First-principles data

Crystal, Case, Theory, Remark, Result
"hydroxylated bixbyite In2O3(111), with 3.4 bridging OH per nm², after replacing 1.1 OH per nm² by Cl", 1.78 nm² cell, r²SCAN+rVV10, from a provisional projection, "mean ICOHP in the starting surface of the indium–oxygen back bonds that remain intact, surface In subsequently bonded to 1 added Cl -3.42 eV; avg. ICOHP (In–O back bonds, intact), after modification, surface In bound to 1 added Cl -3.51 eV"
AlH2(acac) adsorbed on Mo(110), acac: acetylacetonate, rev-vdW-DF2, "some starts fell apart, so it may be short-lived", largest C-O bond length inside the adsorbate 1.45 Å; largest Al-H bond length inside the adsorbate 1.81 Å